{"compound": "TiNb5C2As2", "space_group": "Amm2", "method": "DFT-r2SCAN", "average distance from Ti to its 2 nearest neighbors [angstrom]": 2.083}